AM05 gives alpha-lithium nitride (-2% biaxial strain parallel to (0001)) (remark: doubtful) an average electronic part of the relative permittivity of 5.944 and a direction-averaged n(0) of 2.438. In the lab, unstrained Li3N (P6/mmm) shows a refractive index of 2.12 (at 589 nm).
DFT-PBEsol predicts that cubic cesium silver indium chloride (remark: doubtful) has an average electronic part of the relative permittivity of 3.985 and a direction-averaged n(0) of 1.996.
DFT-PBEsol gives RbTe (Pbam) (ε_[100] = +1.6%, uniaxial) (remark: doubtful) an average electronic part of the relative permittivity of 6.666 and a direction-averaged n(0) of 2.582.
DFT-PBEsol predicts that 3R-copper indium oxide (remark: doubtful) has an average electronic part of the relative permittivity of 5.521 and a direction-averaged n(0) of 2.350.
DFT-PBEsol predicts that HgMg3S4 (R3m) (remark: doubtful) has an average electronic part of the relative permittivity of 5.261 and a direction-averaged n(0) of 2.294.
DFT-PBEsol gives NaIBr2 (R-3m) (remark: doubtful) an average electronic part of the relative permittivity of 3.905 and a direction-averaged n(0) of 1.976.
DFT-PBEsol gives Cs2PoI6 (Fm-3m) (+4.5% biaxial strain parallel to (110)) an average electronic part of the relative permittivity of 4.922 and a direction-averaged n(0) of 2.219.
DFT-PBEsol predicts that Rb2SnClBr5 (I4mm) (remark: doubtful) has an average electronic part of the relative permittivity of 3.513 and a direction-averaged n(0) of 1.874.
DFT-PBEsol predicts that BaSrAgP (F-43m) (remark: doubtful) has an average electronic part of the relative permittivity of 29.79 and a direction-averaged n(0) of 5.458.
DFT-PBEsol predicts that Lu2Cu2SrPbTe6 (Amm2) (remark: doubtful) has an average electronic part of the relative permittivity of 13.24 and a direction-averaged n(0) of 3.639.
AK13 gives RbK4CuBi2 (R-3m) an average electronic part of the relative permittivity of 5.228, a direction-averaged n(0) of 2.286 and a signed birefringence (nε − nω) of 0.455.
SOGGA predicts that lithium hexafluorotitanate (P4_2/mnm) (pressure: 3 GPa) has an average electronic part of the relative permittivity of 2.554, a direction-averaged n(0) of 1.598 and a signed birefringence (nε − nω) of 0.024.
HLE16 gives K2CdSnCl6 (R3) an average electronic part of the relative permittivity of 2.803, a direction-averaged n(0) of 1.674 and a signed birefringence (nε − nω) of -0.013.
DFT-PBEsol gives Cu2Mo2O7 (P-1) (remark: doubtful) an average electronic part of the relative permittivity of 11.97 and a direction-averaged n(0) of 3.461.
DFT-PBEsol predicts that Cs3SO4F (P-43m) has an average electronic part of the relative permittivity of 2.471, a direction-averaged n(0) of 1.572 and a signed birefringence (nε − nω) of 0.000.
AK13 gives GaAlBP3 (Cm) an average electronic part of the relative permittivity of 8.136 and a direction-averaged n(0) of 2.852.